diamond cubic Si (Fd-3m), B on Si's site next to Zn on Si's site, in its lowest form at each charge by HSE06 (remark: the spin is unsure; it may have changed its form) -> charge transition level ε(0/-1) relative to the VBM at -2% biaxial strain in the (001) plane, most favorable defect orientation 0.255 eV